## Fe2MgO3 (Immm, No. 71), in the unit cell of MgCu2O3
N12 results
magnetization M: 1.3 Bohr magnetons per atom

## IrCrHf2 (P4/mmm, No. 123)
hybrid DFT (HSE06) results
V/N: 17 Å3/atom

## PtCoAs (P4/nmm, No. 129)
MACE-MPA-0 (machine-learned potential) results
heat of formation: -0.2 eV/atom

## NiPt6Fe (P4/mmm, No. 123), +3% equibiaxial strain in (001)
EAM (force field) results
energy relative to the unstrained structure: 17.46 meV/atom
⟨σ_∥⟩ (tension positive): 6.259 GPa

## SiSe2 (Ibam, No. 72)
PBEsol+D3(BJ) results
E_onset (α = 10 μm⁻¹): 3.231 eV
reflectivity R(λ = 589 nm): 19.25 %
optical constant n at 589 nm: 2.563
extinction coefficient k at 589 nm: 0.001
optical constant n at 193 nm: 2.303
extinction coefficient k at 193 nm: 1.879

## ordered Hf0.5Ti0.5SnS4 (C2/m, No. 12), +3.6% (001) biaxial strain, out-of-plane dimension fixed
r²SCANh results
calculated band gap: 0.8 eV

## V8Ta (I4/mmm)
DFT (PBEsol) results
density of states within about 0.2 eV of the Fermi energy: 1.629 states/eV per atom

## ordered Hg0.6Zn0.4S (Cm, No. 8)
Stillinger-Weber (force field) results
arithmetic mean of the Voigt and Reuss shear moduli: 23.55 GPa
E_Hill: 63.94 GPa
Hill-averaged Poisson ratio: 0.357
polycrystalline longitudinal sound velocity: 4.046 km s⁻¹
v_t (polycrystal): 1.906 km s⁻¹
Debye temperature derived from elastic moduli: 225.0 K

## Cu3TlSe2 (C2/m, No. 12)
r²SCAN+SOC results
remark: doubtful: it includes the strain energy of another functional's geometry
heat of formation: -0.2 eV/atom

## Mo2HfS8 (P-3m1, No. 164)
r²SCAN+D3(BJ) results
heat of formation: -0.7 eV/atom

## YLaBa8C10 (P4, No. 75)
DFT (r2SCAN) results
heat of formation: 1.1 eV/atom

## GaNb4C2 (R-3m, No. 166), -1% [11-20] uniaxial strain
DFT (r2SCAN) results
calculated band gap: 0.0 eV